InGaZnO4 (amorphous, low density, 5.53 g/cm³), O atom (bonded to 1 In and 2 Ga; 3.79 Å from the defect) at an O vacancy holding two H (charge +2; as one H on metal and a hydroxyl; the missing O was bonded to 2 In, 1 Ga and 1 Zn; nearest metals Ga at 1.7 Å, Zn at 2.0 Å, In at 2.6 Å, In at 2.9 Å and Ga at 3.1 Å)
functional: LAK on r2SCAN geometries
remark: such values missed their lab check; a learned potential made the glass
nuclear quadrupole coupling constant C_Q of ¹⁷O: 5.14 MHz

reaction RuH2(PF3)4(g) + 1/8 chd(g) → Ru(s) + 4 PF3(g) + 3/4 CH4(g), chd: 1,3-cyclohexadiene
functional: optB88-vdW//rev-vdW-DF2
remark: this method missed its lab check, putting depositions too far uphill
electronic energy change of the reaction, ΔE: 1.29 eV
free energy of reaction, ΔGr, at 200 °C and a partial pressure of 1 bar for each gas: -1.55 eV
free energy of reaction, ΔGr, at 300 °C and a partial pressure of 1 bar for each gas: -2.11 eV
free energy of reaction, ΔGr, at 400 °C and a partial pressure of 1 bar for each gas: -2.66 eV

OH-terminated amorphous SiO2 (4.1 OH nm⁻²), 1,2,4-triazole adsorbed, A = 1.45 nm² per cell
functional: rev-vdW-DF2//r2SCAN+rVV10
remark: not checked against measurements; one patch of a glass that a learned potential made; the slab has a lower form
molecular ΔE_ads (negative for binding): -1.18 eV

CH3C(O)CC(CH)O(ads) → CH2C(O)CC(CH)O(ads) + H(ads) on the Mo(110) surface
functional: rev-vdW-DF2
remark: this method missed its lab check
energy barrier for the surface reaction from the adsorbed initial state: 0.87 eV

(111) surface of silicon with every outermost atom terminated by a single hydrogen atom, etch step (*Si)SiHCl2 + HF(g) + H2O(g) → *SiH + H2O(g) + SiHCl2F(g) (HF breaking the last Si-Si back bond, with H2O as the proton's relay), simulation cell of 1.15 nm²
functional: HSE06-D3(BJ)//r2SCAN+rVV10 with a CCSD(T) cluster correction
remark: not checked against measurements
simultaneous adsorption energy of both reactant molecules (below zero when bound): -0.67 eV
reaction energy ΔEr (free reactants → free products): -1.02 eV
reaction energy from separated reactants to adsorbed products: -1.49 eV
energy required to desorb both gaseous products: 0.47 eV